DFT (r2SCAN) run on AlAgS₂ (space group R3m) finished: density ρ = 4.490 g/cm^3, nearest-neighbor distance averaged over all atoms = 2.406 angstrom, unit cell dimension a = 3.513 angstrom, length of lattice vector c = 20.65 angstrom, shortest Ag nearest-neighbor distance = 2.408 angstrom [measured: AlAgS2 (chalcopyrite, I-42d): density 3.94 g/cm³]
DFT (r2SCAN) run on AgAu3SnSb (space group Pmm2) finished: density ρ = 12.61 g/cm^3, nearest-neighbor distance averaged over all atoms = 2.804 angstrom, mean Ag–neighbor distance (9 nearest neighbors) = 2.959 angstrom, mean Au–neighbor distance (9 nearest neighbors) = 2.938 angstrom
DFT (r2SCAN) run on Pb₄CaSe₄S (space group I4/m) finished: density ρ = 7.126 g/cm^3, nearest-neighbor distance averaged over all atoms = 2.970 angstrom, unit cell dimension a = 9.637 angstrom, length of lattice vector c = 6.106 angstrom, mean S–neighbor distance (6 nearest neighbors) = 3.004 angstrom, mean Se–neighbor distance (6 nearest neighbors) = 3.062 angstrom
DFT-PBEsol run on ordered Al₀.₂₅In₀.₇₅P (space group Pm-3m) finished: density ρ = 5.312 g/cm^3, nearest-neighbor distance averaged over all atoms = 2.685 angstrom, unit cell dimension a = 5.370 angstrom, ⟨d_NN⟩ (P site, 6-fold coordination) = 2.685 angstrom
r2SCAN+rVV10 run on ordered GeSSe₀.₅Te₀.₅ (space group P3m1) finished: density ρ = 5.136 g/cm^3, nearest-neighbor distance averaged over all atoms = 2.547 angstrom, unit cell dimension a = 3.498 angstrom, length of lattice vector c = 12.69 angstrom, ⟨d_NN⟩ (Ge site, 6-fold coordination) = 2.588 angstrom
DFT (r2SCAN) run on Au₃Cr (space group Pm-3m) finished: density ρ = 15.61 g/cm^3, nearest-neighbor distance averaged over all atoms = 2.892 angstrom, unit cell dimension a = 4.089 angstrom, ⟨d_NN⟩ (Au site, 12-fold coordination) = 2.892 angstrom
DFT-PBEsol run on V₂TaC₃ (space group P-6m2) finished: density ρ = 8.947 g/cm^3, nearest-neighbor distance averaged over all atoms = 2.139 angstrom, unit cell dimension a = 2.900 angstrom, length of lattice vector c = 16.25 angstrom, ⟨d_NN⟩ (V site, 6-fold coordination) = 2.119 angstrom
DFT-PBEsol run on ordered Si₀.₅Ge₀.₅ (space group P3m1) finished: density ρ = 3.937 g/cm^3, nearest-neighbor distance averaged over all atoms = 2.386 angstrom, unit cell dimension a = 3.903 angstrom, length of lattice vector c = 12.88 angstrom, ⟨d_NN⟩ (Si site, 4-fold coordination) = 2.392 angstrom